DFT results

1T-PdSe2 [P-3m1], started as C2/m by r2SCAN+D3(BJ) => average DOS within approximately ±0.2 eV of the Fermi level 0.382 states/eV per atom, mean Fermi speed 5.448 10⁵ m/s, total energy with respect to the Pnnm structure -38.62 meV atom⁻¹